Calculated properties

formula & space group & system & method & remark & result \\
\hline
hexagonal La3NiAlS7 & P6_3, #173 & P on the S site (site 3 of 3), 1 of 28 replaced & HSE12s & not the ground state & calculated gap between filled and empty levels 1.439 eV; net spin moment of the cell 9 μB; largest spin moment on one atom 1.688 μB \\
half-Heusler TiPdGe & - & neutral Ti antisite on the Ge site, 24-atom simulation cell & PBEsol+DMFT & - & largest lasting moment of a d shell in the paramagnet 0.101 μB; largest instantaneous moment of a d shell 1.636 μB \\
tetragonal Rb2PdF5 & P4/mmm, #123 & neutral F interstitial, 32-atom simulation cell & LAK & doubtful: the average over energy may be far from the value at the Fermi level itself, and can even change the other way & density of states within about 0.4 eV of the Fermi level 0.244 states/eV per atom \\
orthorhombic LaCN2F & Cmcm, #63 & - & r2SCAN+SOC & - & calculated band gap 3.13 eV \\
orthorhombic Zr2Nb3MoN6 & Amm2, #38 & - & r2SCAN+SOC & - & density of states within about 0.4 eV of the Fermi level 0.331 states/eV per atom \\
monoclinic BiSbP2Te6 & Cm, #8 & - & r2SCAN+D3(BJ) & - & energy of mixing from SbPTe3 and BiPTe3 in the C2/m structure 0.909 meV/atom \\
tetragonal TaCo4Al5 & P4/mmm, #123 & - & WC & - & density of states within about 0.2 eV of the Fermi level 0.496 states/eV per atom \\
CuF3 & - & atomically thin sheet & r2SCAN+D3(BJ)-ATM & - & ionization potential 10.17 eV \\
(101)-oriented tetragonal Y2RhAl4Ge2 surface & I4/mmm, #139 & thickness t = 8.1 Å & mTASK & - & work function 3.63 eV \\
trigonal BaCuO2 & P3_121, #152 & neutral O vacancy, vs. pure elements, 36 atoms/cell & AM05 & doubtful: it includes the strain energy of another functional's geometry & formation energy 1.94 eV \\
Co2PtNi2 & C2/m & - & DFT-PBEsol & - & net magnetic moment 1.03 μB per atom \\
orthorhombic ordered Ga0.75Al0.25Sb & C222_1, #20 & Ge on the Sb site (next to 4 Ga), 1 of 16 replaced & DFT (LDA) & doubtful: it includes the strain energy of another functional's geometry & substitution energy 0.44 eV \\
tetragonal CeRhP & I4_1md, #109 & - & DFT-r2SCAN & - & volume 19.2 Å³ per atom \\
(10-11)-oriented rhombohedral Fe7Pt6 surface & R-3m, #166 & thickness t = 8.1 Å & DFT-r2SCAN & - & density of states within about 0.2 eV of the Fermi level 0.678 states/eV per atom; spin polarisation near the Fermi level -55.55 %; largest spin moment on one atom 3.293 μB \\
orthorhombic Ta2CoIrGe2 & Pmc2_1, #26 & - & DFT (LDA) & - & density of states within about 0.4 eV of the Fermi level 0.461 states/eV per atom \\
(11-20)-oriented trigonal Pb2CdSeTe2 surface & P3m1, #156 & thickness t = 8.7 Å & DFT-r2SCAN & - & electron affinity 3.81 eV \\
Ru2Al11Pb & P1 & far pair & r2SCAN+SOC & doubtful: the average over energy may be far from the value at the Fermi level itself, and can even change the other way & density of states within about 0.4 eV of the Fermi level 0.279 states/eV per atom \\
(110)-oriented tetragonal CoPtCu surface & P4mm, #99 & thickness t = 7.6 Å & DFT-r2SCAN & - & work function 4.91 eV \\
(100)-oriented tetragonal YMnSiN surface & P4/nmm, #129 & thickness t = 3.6 Å & DFT-HSE06 & - & calculated band gap 0.00 eV \\
triclinic AgAuAl2 & P-1, #2 & - & AM05 & - & density of states within about 0.4 eV of the Fermi level 0.222 states/eV per atom \\
tetragonal SrCa11 & P4/mmm, #123 & neutral Ca vacancy (site 2 of 5), 24-atom cell, Sr-rich growth conditions & DFT-r2SCAN & - & formation energy 1.31 eV \\
tetragonal HfTi2Ge2 & P4/mbm, #127 & - & DFT-r2SCAN & - & density of states within about 0.4 eV of the Fermi level 0.684 states/eV per atom \\
Fe3Pd5 & P4/mmm & - & OFR2 & - & density of states within about 0.4 eV of the Fermi level 0.718 states/eV per atom; spin polarisation near the Fermi level -53.79 %; largest spin moment on one atom 3.086 μB \\
(10-10)-oriented hexagonal ScPdGa surface & P-62m, #189 & thickness t = 12.6 Å & DFT-r2SCAN & - & calculated band gap 0.00 eV \\
Au7InSn2Sb2 & Fmmm & Ag substituting for Au (6-fold site), 1 in 14 & DFT-PBEsol & - & substitution energy 0.50 eV \\
InAu2Sb & R-3m & (11-20) surface, 8.3 Å film & HISS & doubtful: it includes the strain energy of another functional's geometry & surface energy 0.46 J/m² \\
(001)-oriented monoclinic VNiGe surface & P2_1/m, #11 & thickness t = 20.1 Å & PET-OMat-S (machine-learned potential) & - & surface energy 2.45 J/m² \\
BaRh3Ge2 & P6/mmm & As substituting for Ge, 1 in 12 & PBEsol+DMFT & - & largest lasting moment of a d shell in the paramagnet 0.020 μB; largest instantaneous moment of a d shell 1.122 μB \\
monoclinic ordered RbCl0.8I0.2 & C2/m, #12 & - & PET-OMat-S (machine-learned potential) & - & shear modulus (Hill average) 6.83 GPa; Young's modulus (Hill average) 17.31 GPa; Poisson's ratio (Hill average) 0.268; longitudinal speed of sound in a polycrystal 2.745 km/s; transverse speed of sound in a polycrystal 1.546 km/s; elastic Debye temperature 149.2 K \\
rhombohedral ordered In0.5Ga0.5P & R-3m, #166 & Hg on the In site, 1 of 8 replaced & r2SCAN+D3(BJ) & - & substitution energy 0.84 eV \\
Sn2Si9C & P3m1 & - & WC & - & density of states within about 0.4 eV of the Fermi level 0.166 states/eV per atom \\
Mg4ZnGa & P4/mmm & (110) surface, 9.2 Å film & vdW-DF-C09 & doubtful: it includes the strain energy of another functional's geometry & surface energy 0.96 J/m² \\